DFT results

r2SCAN+rVV10 run on clean monoclinic HfO2(-111) slab, O atom (in C12H10Co2O6; bonded to C, and to Hf of the surface; O-C 1.25 Å, O-surface Hf 2.14 Å) of reacted dicobalt hexacarbonyl tert-butylacetylene (rearranged), adsorbed at a surface density of 0.76 × 10¹⁴ per cm² (remark: other products may be lower) finished: height above the adsorbate-free surface's top heavy atom = 0.8 Å